| Crystal | Symmetry | Case | Method | Remark | Isotropic ¹⁴N hfcc [MHz] | Nitrogen-14 anisotropic hyperfine parameter (A∥ − a)/2 [MHz] |
|---|---|---|---|---|---|---|
| beta-Si3N4 | P63/m | interstitial Ta, charge +2, spin 3/2, about S6 symmetry, nucleus: N with 3 Si at 1.72 to 1.74 Å, 3.28 Å from the atom with the most spin, mean of 6 alike | r2SCAN on HSE06 geometries | in a test radical the isotropic part was over 25% off the all-electron value | 1.86 | 0.52 |
| wurtzite gallium mononitride | P6<sub>3</sub>mc, #186 | nitrogen self-interstitial complexed with a nitrogen self-interstitial, charge +1, spin 1/2, about C1 symmetry, nucleus: N with 1 N at 1.40 Å and 3 Ga at 1.94 to 2.01 Å, 1.4 Å from the atom with the most spin | r2SCAN on HSE06 geometries | in a test radical the isotropic part was over 25% off the all-electron value | 0.96 | 2.60 |